{"compound": "Ir(111)–ML PdS2 interface", "method": "r2SCAN+rVV10", "remark": "the sheet didn't stay whole", "rigid work of separation [J/m²]": 2.03, "interface distance d [Å]": 2.23, "work function Φ of the contact [eV]": 5.63, "vacuum level shift on adding the 2D layer [eV]": -0.506}